Computed values

VTiHfS₆ (P3m1); SevenNet-l3i5 (machine-learned potential) (remark: doubtful: it includes the strain energy of another functional's geometry); E_f -1.18 eV atom⁻¹
AlFe (R3̄m); RPA@PBEsol (remark: not the ground state; doubtful: it includes the strain energy of another functional's geometry); E_f -0.13 eV atom⁻¹; vs experiment: AlFe (B2, Pm-3m): formation enthalpy -50 kJ/mol
NiRu₃Zr₂Si₂Ge (Amm2); GGA-PBEsol; E_f -0.65 eV atom⁻¹
Zn₂N (P4₂/mnm); r²SCAN; E_f 0.30 eV atom⁻¹
Y4Sb3Bi (Cmmm); HSE (remark: doubtful: it includes the strain energy of another functional's geometry); E_f -1.34 eV atom⁻¹
SnCoAu₂ (F4̄3m); RPA@PBEsol (remark: doubtful: it includes the strain energy of another functional's geometry); E_f 0.13 eV atom⁻¹
CoNiGeSi3 (R3m); GGA-PBEsol; E_f -0.46 eV atom⁻¹
U2Cu4Bi5 (I4/mmm); GGA-PBEsol (remark: not the ground state); E_f 0.15 eV atom⁻¹
MgHgZn2Te4 (R3m); GGA-PBEsol; E_f -0.42 eV atom⁻¹
Ga₇P₆Sb (R3m); GGA-PBEsol; E_f -0.32 eV atom⁻¹
ZnNi₂AgSc₄ (R3̄m); r2SCAN+rVV10; E_f -0.37 eV atom⁻¹
Ba₂Sb₃AsP₂ (P1); r²SCAN; E_f -0.67 eV atom⁻¹
GaB₄N₂P₃ (R3m); vdW-DF (remark: doubtful: it includes the strain energy of another functional's geometry); E_f -0.23 eV atom⁻¹
Ru4CoPt3Al8 (I4/mmm); r²SCAN; E_f -0.95 eV atom⁻¹
In₃PtMn₂ (P4/mmm); GGA-PBEsol; E_f 0.03 eV atom⁻¹
CdPtVLi (F4̄3m); PET-OMat-S+D3(BJ) (machine-learned potential); E_f -0.21 eV atom⁻¹
In₅Co₄Fe (P4/mmm); TM (remark: doubtful: it includes the strain energy of another functional's geometry); E_f 0.08 eV atom⁻¹
Y2O3 (Pbcn); TPSS (remark: doubtful: it includes the strain energy of another functional's geometry); E_f -3.61 eV atom⁻¹; vs experiment: Y2O3 (cubic, Ia-3): formation enthalpy -455.4 kcal/mol (298 K)
SrRu2O6 (P-31m); GGA-PBEsol; E_f -1.55 eV atom⁻¹
Nb₃HfSi₂Ge₂ (Pm); PET-MAD-S 1.6 (machine-learned potential); E_f -0.57 eV atom⁻¹
Mn₃CdSe₂Te₂ (R3m); r²SCAN (remark: not the ground state); E_f -0.69 eV atom⁻¹
PdCuFe₂Te₈ (C2/m); MACE-MPA-0 (machine-learned potential); E_f -0.16 eV atom⁻¹
SnS (Pmn2₁); GAM (remark: doubtful: it includes the strain energy of another functional's geometry); E_f -0.25 eV atom⁻¹; vs experiment: SnS (Pnma): formation enthalpy -100 kJ/mol (298 K)
ordered Co₂Si₀.₅Ge₀.₅ (Pmn2₁); PET-OMat-S (machine-learned potential); E_f -0.30 eV atom⁻¹
Rh2RuAl4 (R3m); GGA-PBEsol; E_f -0.36 eV atom⁻¹
MoTaB (Cmcm); BEEF-vdW (remark: doubtful: it includes the strain energy of another functional's geometry); E_f -0.55 eV atom⁻¹
Ti₂Zr₂Si₃GeTe₄ (C2); OFR2 (remark: doubtful: it includes the strain energy of another functional's geometry); E_f -0.74 eV atom⁻¹
PbO (P6₃mc); optB88-vdW; E_f -1.14 eV atom⁻¹; vs experiment: PbO (phase not stated): formation enthalpy -217.86 kJ/mol (298 K)
PtCo₂V (P4/mmm); r²SCAN (remark: doubtful); E_f -0.28 eV atom⁻¹
Ni₃Se₄ (R3̄m); rev-vdW-DF2; E_f -0.26 eV atom⁻¹
V₂NbWC₃ (R3m); MS-PBEl (remark: doubtful: it includes the strain energy of another functional's geometry); E_f -0.34 eV atom⁻¹
ReMoNb₂Se₈ (P3m1); r2SCAN+rVV10; E_f -0.72 eV atom⁻¹